cubic dicalcium germanide was studied in r2SCAN+rVV10, where its magnetic moment per atom equals 0.00 Bohr magnetons per atom. Within r²SCAN, Ti53AlC27N27 [P1] is found to have a mass density of 5.14 g cm⁻³, a decomposition energy ΔE_d (compound minus competing phases) of 21 meV atom⁻¹, an E_coh per atom of 6.91 eV atom⁻¹ and a DOS(E_F) of 0.31 per eV per atom. Within r²SCAN, a (211)-oriented surface of BaAg2Hg2O4 [P4/nbm] is found to have a surface energy σ of 0.64 J m-2. A (111)-oriented surface of Th3CoCd3 [Fd-3m] was studied in the study of a molecule's splitting in DFT (r2SCAN, on a path from the gas that only a learned potential relaxed) (remark: on the ThCd side of (111)), where its dissociative adsorption barrier of gas-phase H2 (r2SCAN) equals 0 eV. NaTbSe2 [R-3m] was studied in rev-vdW-DF2, where its E_form equals -1.74 eV atom⁻¹. Within the study of doping limits (r2SCAN+rVV10, against HSE06's band edges), Sr2Ca2As2O [I4/mmm] is found to have an n-type doping limit (E_CBM − E_F) of -0.79 eV, a p-type pinning energy relative to the VBM of -0.55 eV and a min(n-type doping limit below CBM, p-type doping limit above VBM) of -0.79 eV. Within r2SCAN+rVV10, Sc4SeS4 [C2/m] is found to have an E_form of -2.15 eV atom⁻¹. margarosanite (Ca2PbSi3O9) was studied in DD-r2SCANH with spin-orbit coupling, where its minimum direct energy gap less the fundamental gap with the dielectric-dependent hybrid DD-r²SCANH equals 0.00 eV. Within r²SCAN, beta-iron tetraphosphide is found to have an E_form of -0.35 eV atom⁻¹. Within HSE, ordered Bi2Te0.5S2.5 [Cm] is found to have a calculated minimum direct band gap of 1.02 eV. Within r²SCAN, GaHf23N12 [Pmm2] is found to have an atomic volume of 15.3 Å³ per atom. In5Bi3 [I4/mcm] was studied in LDA, where its B_0 equals 52 GPa.